Ac4Ni3Pt2Hf5Ge4As2F10 (R3m) was studied in r2SCAN, where its mean sound velocity (Debye average) equals 2.67 km/s, its maximum sound velocity over all directions equals 4.78 km/s, its minimum sound velocity over all directions equals 2.10 km/s, its longitudinal acoustic impedance of the polycrystalline aggregate equals 43.8 MRayl and its amorphous limit of the lattice thermal conductivity at 300 K from the Cahill model equals 0.72 W/mK.
BaB<sub>5</sub>O<sub>7</sub>N (No. 4) was studied in r2SCAN, where its mean sound velocity (Debye average) equals 6.35 km/s, its maximum sound velocity over all directions equals 9.67 km/s, its minimum sound velocity over all directions equals 5.40 km/s, its longitudinal acoustic impedance of the polycrystalline aggregate equals 41.8 MRayl and its amorphous limit of the lattice thermal conductivity at 300 K from the Cahill model equals 1.78 W/mK.
NaTcO(AsO<sub>4</sub>) (No. 15) was studied in r2SCAN, where its mean sound velocity (Debye average) equals 3.56 km/s, its maximum sound velocity over all directions equals 7.40 km/s, its minimum sound velocity over all directions equals 2.29 km/s, its longitudinal acoustic impedance of the polycrystalline aggregate equals 27.8 MRayl and its amorphous limit of the lattice thermal conductivity at 300 K from the Cahill model equals 1.12 W/mK.
Within r²SCAN+rVV10, CoO2H (Pbcn) is found to have a mean sound velocity (Debye average) of 5.99 km/s, a maximum sound velocity over all directions of 9.59 km/s, a minimum sound velocity over all directions of 4.95 km/s, a longitudinal acoustic impedance of the polycrystalline aggregate of 52.8 MRayl and an amorphous limit of the lattice thermal conductivity at 300 K from the Cahill model of 1.91 W/mK.
Within r²SCAN+rVV10, Mg<sub>2</sub>Fe<sub>5</sub>Cu<sub>2</sub>CdAl<sub>6</sub> (No. 123) (remark: metallic, and in good metals electrons carry most of the heat) is found to have a mean sound velocity (Debye average) of 3.54 km/s, a maximum sound velocity over all directions of 6.07 km/s, a minimum sound velocity over all directions of 2.46 km/s, a longitudinal acoustic impedance of the polycrystalline aggregate of 30.6 MRayl and an amorphous limit of the lattice thermal conductivity at 300 K from the Cahill model of 1.03 W/mK.